Simulation summary

Crystal	Space group	System	Theory	Remark	Result	experimental value
MgCd2S2Te	P3m1, No. 156	at 3 GPa	HSE06	-	V/N 26 Å^3/atom	-
TiNbVN3	Cm, No. 8	-	HSE06	doubtful: it includes the strain energy of another functional's geometry	heat of formation -1.3 eV/atom	-
TaNbMo8	Cmmm, No. 65	-	GGA-PBEsol	without LO-TO splitting	top zone-centre optical mode 268 cm-1	-
K3CuAg2C6	C2/m	-	GGA-PBEsol	doubtful: it relaxed to a cell whose proportions differ from the given one's by over 8%	longitudinal sound velocity vl (polycrystalline) 4.444 km s⁻¹; S-wave velocity of the polycrystalline material 2.430 km s⁻¹; Debye characteristic temperature from elastic data 283.9 K	-
Sr2BaBN3	P4/mmm, No. 123	-	PET-OMAD-S (machine-learned potential)	doubtful: the cell is unstable against strain in DFT	single-crystal elastic constant C11 101.4 GPa; single-crystal elastic constant C12 38.69 GPa; single-crystal elastic constant C13 33.56 GPa; single-crystal elastic constant C33 151.4 GPa; single-crystal elastic constant C44 -17.28 GPa	-
CaZn2P	Cm, No. 8	-	LDA	-	heat of formation -0.4 eV/atom	-
YPt2Zn3	Cmmm	-	MACE-MPA-0 (machine-learned potential)	-	V/N 17 Å^3/atom	-
Ga3InN3As	P3m1, No. 156	-	r²SCAN	-	density of electronic states g(E) within roughly 0.2 eV on either side of the Fermi level 0.124 states/eV per atom	-
NaBaLaCl6	P3	on the lattice of NaBaLaBr6	DD-RSH-CAM	-	calculated minimum direct band gap 7.892 eV	-
TaS	P63/mmc, No. 194	-	HSE06	-	V/N 15 Å^3/atom	-
Ag2Zr2Zn	I4/mmm, No. 139	-	N12	-	V/N 18 Å^3/atom	-
Al5P4As	I-4m2	-	PET-OMAD-S (machine-learned potential)	-	VRH shear modulus G 41.32 GPa; isotropic Young's modulus in the Voigt–Reuss–Hill (VRH) scheme 105.7 GPa; single-crystal elastic constant C11 143.5 GPa; single-crystal elastic constant C12 34.82 GPa; single-crystal elastic constant C13 61.06 GPa; single-crystal elastic constant C33 116.3 GPa	-
CoPd7	Fm-3m, No. 225	-	PBEsol+SOC	doubtful	density of electronic states g(E) within roughly 0.2 eV on either side of the Fermi level 1.705 states/eV per atom	-
FeGeN2	P63/mmc	-	HSE06	-	calculated E_gap 0.0 eV	-
PtGe2	Fm-3m, No. 225	-	GGA-PBEsol	-	density of electronic states g(E) within roughly 0.2 eV on either side of the Fermi level 0.417 states/eV per atom; average Fermi velocity 7.499 10⁵ m/s	-
Zn4SSeTe2	P3m1, No. 156	-	r²SCAN	-	a 4.124 Å; length of lattice vector c 13.47 Å; density ρ 5.256 g/cm^3; mean NN distance 2.473 Å	-
Sn6SiO8	F-43m, No. 216	-	MS0	doubtful	hole effective mass (harmonic mean over directions) 1.363 m_0	-
In2Ga4P3Sb3	P3m1, No. 156	on the lattice of In2Ga4P3As3	r²SCAN	-	mean NN distance 2.406 Å; ⟨dNN⟩ (Sb site, 4-fold coordination) 2.559 Å	-
ScSbSe	P4/nmm, No. 129	+4.5% uniaxial strain along [001]	HISS+SOC	doubtful	energy relative to the unstrained structure 15.43 meV atom⁻¹	-
SrCaCdS3	C2/c, No. 15	-	WC	-	V/N 23 Å^3/atom	-
RbKAuAs	P21/m, No. 11	-	GGA-PBEsol	without LO-TO splitting	top zone-centre optical mode 212 cm-1	-
CuAu-ordered CuInS2	P-4m2	+3% biaxial strain in the (100) plane, other dimensions held	HSE06	-	calculated E_gap 1.0 eV	unstrained CuInS2 (tetragonal, I-42d): band gap = 1.5 eV (direct)
BaZnTiSe4	P4/nbm, No. 125	-	HSE06	-	calculated minimum direct band gap 3.036 eV	-
Sn7C	P-43m, No. 215	-	GGA-PBEsol	-	V/N 29 Å^3/atom	-